r²SCAN predicts that N_O in amorphous In-Ga-Zn-O (In:Ga:Zn = 2:3:1) (charge 0, with N bonded to Ga at 1.91 Å, In at 2.19 Å, In at 2.19 Å) (remark: a learned potential made the glass) has an AIM charge q(N) of that atom of -1.18 e. r²SCAN predicts that nitrogen substituting for oxygen in amorphous InGaZnO4 with a low density of 4.75 g/cm³ (charge 0, with N bonded to Ga at 1.87 Å, In at 2.10 Å, In at 2.24 Å) (remark: a learned potential made the glass) has an AIM charge q(N) of that atom of -1.12 e. r²SCAN predicts that N_O in amorphous In-Ga-Zn-O (In:Ga:Zn = 2:1:2) (charge 0, with N bonded to Zn at 1.91 Å, Zn at 1.93 Å, In at 2.17 Å, In at 2.25 Å) (remark: a learned potential made the glass) has an AIM charge q(N) of that atom of -1.22 e. r²SCAN gives N on O's site in amorphous In-Ga-Zn oxide (In:Ga:Zn = 3:1:2) (charge 0, with N bonded to In at 2.11 Å, In at 2.23 Å, In at 2.28 Å, In at 2.29 Å) (remark: a learned potential made the glass) an AIM charge q(N) of that atom of -1.18 e. r²SCAN predicts that N on O's site in amorphous In-Ga-Zn oxide (In:Ga:Zn = 4:1:1) (charge 0, with N bonded to Zn at 1.99 Å, In at 2.16 Å, In at 2.17 Å) (remark: a learned potential made the glass) has an AIM charge q(N) of that atom of -1.13 e. r²SCAN predicts that the N_O defect in a-In-Ga-O (In/Ga = 2/1) (charge 0, with N bonded to Ga at 1.87 Å, In at 2.15 Å, In at 2.15 Å) (remark: a learned potential made the glass) has an AIM charge q(N) of that atom of -1.16 e. r²SCAN gives N_O in amorphous In-Ga-Zn-O (In:Ga:Zn = 2:1:1) (charge 0, with N bonded to Ga at 1.91 Å, Ga at 1.94 Å, In at 2.08 Å) (remark: a learned potential made the glass) an AIM charge q(N) of that atom of -1.14 e. r²SCAN predicts that the N_O defect in a-In-Ga-O (In/Ga = 1/2) (charge 0, with N bonded to Ga at 1.95 Å, Ga at 1.99 Å, Ga at 2.05 Å, Ga at 2.11 Å) (remark: a learned potential made the glass) has an AIM charge q(N) of that atom of -1.26 e. r²SCAN gives a substitutional nitrogen impurity (N_O) in amorphous Ga2O3 (charge 0, with N bonded to Ga at 1.88 Å, Ga at 1.94 Å, Ga at 1.99 Å) (remark: a learned potential made the glass) an AIM charge q(N) of that atom of -1.18 e. r²SCAN predicts that the N_O defect in a-Ga-Zn-O (Ga/Zn = 5/1) (charge 0, with N bonded to Ga at 1.85 Å, Ga at 1.88 Å, Zn at 2.00 Å) (remark: a learned potential made the glass) has an AIM charge q(N) of that atom of -1.19 e. r²SCAN gives N_O in amorphous In-Ga-Zn-O (In:Ga:Zn = 5:1:6) (charge 0, with N bonded to Ga at 1.89 Å, In at 2.10 Å, In at 2.19 Å) (remark: a learned potential made the glass) an AIM charge q(N) of that atom of -1.15 e. r²SCAN predicts that N_O in amorphous In-Ga-Zn-O (In:Ga:Zn = 1:1:2) (charge 0, with N bonded to Zn at 1.96 Å, In at 2.17 Å, In at 2.18 Å, In at 2.27 Å) (remark: a learned potential made the glass) has an AIM charge q(N) of that atom of -1.22 e.